formula	symmetry	system	method	remark	result
shorted capacitor with tetragonal (P42/nmc) Hf0.5Zr0.5O2(100) meeting the terminal Si plane of CoSi2(001) at both interfaces	-	8 cation planes thick, ordered alloy, clamped to the polar phase's lattice, pseudocubic indices, fourfold axis in the plane along the polar phase's long axis, fluorite-type CoSi2 strained to fit the film, abrupt single-domain model, at the wider of its two interfaces	r2SCAN+rVV10	not checked against measurements; the electrode is strained by up to 5.1%; the film didn't stay uniform, so its phase and any polarization are only the starting ones; the film reconstructed here	number of contacts per unit area between film O and electrode Si atoms 7.6 per nm²; minimum d(O–Si) across the interface (film O, electrode Si) 1.68 Å; average O–Si contact length (O in the film, Si in the electrode) 1.69 Å; number of contacts per unit area between film Zr and electrode Si atoms 15.1 per nm²; minimum d(Zr–Si) across the interface (film Zr, electrode Si) 2.92 Å; average Zr–Si contact length (Zr in the film, Si in the electrode) 3.05 Å
the gas-phase dissociative electron attachment e⁻ + SiPhCl3 → SiPhCl2 + Cl⁻	-	-	ωB97M-V//ωB97X-D3(BJ)	not checked against measurements	thermochemical threshold at 0 K 1.23 eV
3-atom Ru cluster on TiN(111), with a full layer of O in the places of the next N, and H on one O in three	-	-	r2SCAN+rVV10	an idealized termination; this method missed its lab check; reactions weren't searched for, so a lower one may exist	energy of the surface-bond-breaking configuration relative to the lowest-energy intact configuration -1.79 eV
oxygen adatom on graphene	-	-	r2SCAN+rVV10	not checked against measurements	adatom adsorption energy, E_ads = E(slab+atom) − E(slab) − E(atom) -1.766 eV
amorphous Al2O3 surface with an OH density of 7.2 nm⁻²	-	reaction BCl3 → BCl2* + Cl*, 1.11 nm² supercell	rev-vdW-DF2//r2SCAN+rVV10	not checked against measurements; one patch of a glass that a learned potential made; other bonds change too; the slab has a lower form	reaction energy to the adsorbed products, relative to the separated reactants -1.31 eV
fluorite-type PtGa2	Fm-3m	-	HSE06	not checked against measurements	ρ₀λ product (constant mean free path approximation) 8.11 ×10⁻¹⁶ Ω m²
fcc Ca	-	-	RPBE + Boltzmann transport with electron-phonon scattering	-	phonon-limited electrical resistivity at 295 K 6.58 uOhm cm; phonon-limited electron mean free path at 295 K, calculated as ρλ divided by the phonon-limited resistivity 19.0 nm
dangling bond of O3≡Si• type near the Si(110)/SiO2 interface	-	4.3 Å into the amorphous SiO2 from interface 2, total charge 0, reaction: Si• + H2 → Si-H + H	r2SCAN	one path at one site in one model; the same calculation in HSE06 missed its lab check	TS energy referenced to the separated reactants, neutral dangling bond and gas-phase H2 0.53 eV; total-energy change from separated reactants to separated products 0.42 eV
clean Ru(0001) surface	-	tricarbonyl(trimethylenemethane)ruthenium adsorbed on a full inhibitor layer of butylphosphonic acid (bound by BuPO3H2 → PC4H10O3* + ½ H2; 5.7 per nm²), surface cell area 1.57 nm², p = 10 Pa	transition-state theory on rev-vdW-DF2//r2SCAN+rVV10	not checked against measurements; the reference layer relaxed to a lower form; with estimated vibrations	log₁₀ of the equilibrium fractional surface coverage of the undissociated molecule at 250 °C, reactions excluded -10.2
amorphous indium gallium zinc oxide with an atomic ratio of In:Ga:Zn = 2:1:1	-	O atom (bonded to 1 In, 1 Ga and 1 Zn; 3.32 Å from the defect) at interstitial H (charge -1; as H on metal; nearest metals Zn at 1.7 Å, In at 2.0 Å, Ga at 2.7 Å, In at 3.2 Å and In at 3.3 Å)	r2SCAN	not checked against measurements; a learned potential made the glass; usually not the lowest form at this charge; without the cell's charged background, about 0.2 eV higher per unit of positive charge; with the core hole its sign may differ	initial-state O 1s core-level binding energy shift relative to the O average in the defect-free film -0.32 eV; initial-state ΔBE(O 1s) vs. the same atom without the defect -0.04 eV
the gas-phase dissociation SeO → Se + O	-	-	PBE0-D3(BJ)//ωB97X-D3(BJ)	not checked against measurements	bond dissociation energy (BDE) at 0 K 4.39 eV
WOCl4* + Si* -> WOCl3* + SiCl* on W (110)	-	-	harmonic transition-state theory on RPBE//rev-vdW-DF2	the barrier may be far too high, as the path may not begin at the reactant's lowest pose	log10 of the forward rate constant in site⁻¹ s⁻¹ at 200 °C and unit coverages 5.9; log10 of the forward rate constant in site⁻¹ s⁻¹ at 300 °C and unit coverages 7.1; log10 of the forward rate constant in site⁻¹ s⁻¹ at 400 °C and unit coverages 8.0; log10 of the reverse reaction rate per site in s⁻¹ at unit coverages and 300 °C -2.7